Calculated properties

## Na4FeO4 (space group No. 2)
PBE results
calculated direct band gap: 0.79 eV

## B1 SrSe
HSE06 results
calculated direct band gap: 3.74 eV
measured: smallest direct gap = 4.47 eV (NaCl type, single crystal, 2 K, direct gap at X point)

## NaMnCd3P3 (space group Pm)
r²SCAN+rVV10 results
calculated direct band gap: 0.46 eV

## YKrCl3 (space group No. 221)
HSE06 results
calculated direct band gap: 5.54 eV

## PtSeCl (space group No. 12)
HSE06 results
calculated direct band gap: 2.84 eV

## OsGeP4 (space group No. 15)
HSE06 results
calculated direct band gap: 2.01 eV

## Rb3PdH3 (space group P4/mbm)
HSE06 results
calculated direct band gap: 2.51 eV
ρ: 3.52 g cm⁻³
ΔE vs. competing phases: 22 meV atom⁻¹

## Pb2CoWO6 (space group C2/m)
r²SCAN+U results
calculated direct band gap: 2.73 eV

## Hf(SeO3)2 (space group No. 14)
r²SCAN+rVV10 results
calculated direct band gap: 4.52 eV

## CsRb2Au3Bi2 (space group No. 160)
HSE06 results
calculated direct band gap: 1.71 eV

## Bi2Ge2Te5 (space group No. 156)
HSE06 results
calculated direct band gap: 0.57 eV

## Li2AuP (space group No. 15)
HSEsol results
calculated direct band gap: 0.24 eV
ρ: 5.70 g cm⁻³
ΔE vs. competing phases: 13 meV atom⁻¹

## BaPbTi2O6 (space group No. 99)
r2SCAN results
calculated direct band gap: 2.50 eV

## BaPbBr4 (space group P2/c)
HSE06 results
calculated direct band gap: 4.31 eV

## PtBrCl (space group No. 8)
HSE06+D3 results
calculated direct band gap: 2.86 eV
ρ: 6.86 g cm⁻³
ΔE vs. competing phases: 43 meV atom⁻¹

## Lu3CuBS6Cl (space group No. 186)
r²SCANh results
calculated direct band gap: 2.60 eV
ρ: 5.70 g cm⁻³
ΔE vs. competing phases: 82 meV atom⁻¹

## Pd2Th3O8 (space group I4/mmm)
HSE06 results
calculated direct band gap: 2.83 eV

## Li5Fe2O7 (space group No. 2)
r²SCAN+U results
calculated direct band gap: 1.15 eV

## Sn3Ge2Br8 (space group No. 156)
HSE06 results
calculated direct band gap: 0.43 eV

## TlLu5S8 (space group No. 12)
HSE06 results
calculated direct band gap: 3.16 eV

## LiBaSb (space group No. 109)
HSEsol results
calculated direct band gap: 1.42 eV
calculated SOC-corrected band gap: 1.26 eV
ρ: 4.75 g cm⁻³
ΔE vs. competing phases: 63 meV atom⁻¹

## HfTi2O6 (space group No. 162)
r²SCANh results
calculated direct band gap: 4.26 eV
ρ: 6.28 g cm⁻³
ΔE vs. competing phases: 37 meV atom⁻¹

## NdO2 (space group No. 205)
PBE results
remark: 4f levels left out
calculated direct band gap: 0.59 eV

## VOF2 (space group P4/nmm)
r²SCAN+U results
calculated direct band gap: 1.81 eV

## Nb2Mo2O11 (space group No. 12)
HSE06 results
calculated direct band gap: 3.88 eV

## La4C2TeCl2 (space group No. 164)
r²SCAN+D4 results
calculated direct band gap: 0.45 eV

## GeICl2 (space group No. 12)
HSE06 results
calculated direct band gap: 3.29 eV

## CsLi3Zn2Se4 (space group No. 44)
HSE06 results
calculated direct band gap: 2.87 eV

## KSn2IrS6 (space group No. 12)
HSE06 results
calculated direct band gap: 2.70 eV

## Ag2Au4S3 (space group No. 164)
HSE06 results
calculated direct band gap: 2.91 eV

## LiFeNbO4 (space group No. 8)
r²SCAN+U results
calculated direct band gap: 1.67 eV

## TiGeTeSe2 (space group No. 62)
HSE06 results
calculated direct band gap: 0.39 eV